According to r²SCAN+rVV10, an adatom of Sn on free-standing monolayer SnSe (puckered) (remark: such values missed their lab check) has a double donor level (2+/1+) above Ev of 0.45 eV, a double donor level (2+/1+) below Ec of 0.94 eV, a (+2/+1) transition level referenced to vacuum of -4.20 eV, a donor level (1+/0) above Ev of 0.59 eV, a donor level (1+/0) below Ec of 0.80 eV and a (+1/0) transition level referenced to vacuum of -4.06 eV.